DFT results

Within HSE, LiGa₃Sb₂Se₂ (No. 115) is found to have a theoretical bandgap energy of 0.71 eV.
Cs₂SnTe₅ (No. 140) was studied in HSE, where its theoretical bandgap energy equals 1.27 eV.